{"formula": "chalcopyrite copper gallium ditelluride", "sg": "I-42d, no. 122", "xc": "GLLB-SC", "electron effective mass [mₑ]": 0.07}